When Hf2TaGa2 (P4/mbm) is calculated with r²SCAN, the net magnetization is 0.00 Bohr magnetons per atom.